Within LDA, W2Ru5Co (space group Amm2) is found to have a density of states within about 0.2 eV of the Fermi level of 0.916 states/eV per atom.